| compound | system | theory | N_unpaired (q = -2) | N_unpaired (q = -3) |
|---|---|---|---|---|
| huntite-type NdGa3(BO3)4 | vacant Ga site | r2SCAN with HSE06 band edges | 1 | 0.00 |